Simulation summary

crystal; system; method; remark; result
low-density non-crystalline InGaZnO4 (mass density 5.53 g/cm³); "O atom (bonded to 2 In and 1 Zn; to 3 In and 1 Zn without the defect; 2.66 Å from the defect) at an O vacancy holding one H (charge +1; as H on metal; the missing O was bonded to 4 In; nearest metals In at 2.2 Å, In at 2.3 Å, In at 2.5 Å, In at 2.5 Å and Ga at 3.5 Å)"; r2SCAN; "such values missed their lab check; a learned potential made the glass"; "¹⁷O NMR quadrupolar coupling parameter C_Q 4.61 MHz; EFG asymmetry parameter η 0.55"
amorphous In-Ga-Zn-O (In:Ga:Zn = 3:1:1); O atom (bonded to 2 In and 1 Ga at 1.86 to 2.08 Å), sample 1, generated by quenching, no defect introduced; HSE06 on r2SCAN geometries; "such values missed their lab check; a learned potential made the glass"; ¹⁷O NMR quadrupolar coupling parameter C_Q 5.70 MHz
amorphous In-Ga-Zn-O (In:Ga:Zn = 4:2:3); O atom (bonded to 1 Ga and 2 Zn at 1.83 to 2.04 Å), sample 5, generated by quenching, no defect introduced; LAK on r2SCAN geometries; "such values missed their lab check; a learned potential made the glass"; ¹⁷O NMR quadrupolar coupling parameter C_Q -4.11 MHz
indium zinc oxide (amorphous, 1 In per 1 Zn); "O atom (bonded to 3 In and 1 Zn; 3.42 Å from the defect) at interstitial H (charge +1; as a hydroxyl; nearest metals Zn at 2.4 Å, Zn at 2.6 Å, In at 2.6 Å, In at 2.8 Å and In at 3.0 Å)"; HSE06 on r2SCAN geometries; "such values missed their lab check; a learned potential made the glass; the sign means little, as η is near 1"; ¹⁷O NMR quadrupolar coupling parameter C_Q -2.28 MHz
gallium zinc oxide (amorphous, 1 Ga per 1 Zn); "O atom (bonded to 2 Ga and 1 Zn; 3.54 Å from the defect) at an O vacancy (charge +2; the missing O was bonded to 1 Ga and 3 Zn; nearest metals Ga at 2.5 Å, Zn at 2.6 Å, Zn at 2.7 Å, Zn at 2.8 Å and Ga at 3.6 Å)"; HSE06 on r2SCAN geometries; "such values missed their lab check; a learned potential made the glass; includes a lasting rearrangement of the glass"; ¹⁷O NMR quadrupolar coupling parameter C_Q 5.19 MHz
amorphous In-Ga-Zn-O (In:Ga:Zn = 3:1:2); "O atom (bonded to 2 In and 2 Zn; 3.56 Å from the defect) at an O vacancy holding two H (charge +2; as one H on metal and a hydroxyl; the missing O was bonded to 2 In and 1 Ga; nearest metals In at 2.1 Å, In at 2.4 Å, Ga at 2.4 Å, Ga at 3.2 Å and Zn at 3.5 Å)"; HSE06 on r2SCAN geometries; "such values missed their lab check; a learned potential made the glass; the sign means little, as η is near 1"; ¹⁷O NMR quadrupolar coupling parameter C_Q -3.16 MHz
amorphous In-Ga-Zn oxide (In:Ga:Zn = 2:1:1); O atom (bonded to 1 Ga and 2 Zn at 1.83 to 1.93 Å), defect-free, quenched sample 3; HSE06 on r2SCAN geometries; "such values missed their lab check; a learned potential made the glass"; ¹⁷O NMR quadrupolar coupling parameter C_Q 5.10 MHz
amorphous In-Ga-Zn-O (In:Ga:Zn = 2:1:2); "O atom (bonded to 1 In, 1 Ga and 1 Zn; 3.27 Å from the defect) at an O vacancy (charge +2; the missing O was bonded to 2 Ga and 1 Zn; nearest metals Zn at 2.1 Å, Ga at 2.3 Å, Ga at 2.8 Å, Zn at 3.1 Å and In at 3.1 Å)"; LAK on r2SCAN geometries; "such values missed their lab check; a learned potential made the glass"; ¹⁷O NMR quadrupolar coupling parameter C_Q 3.67 MHz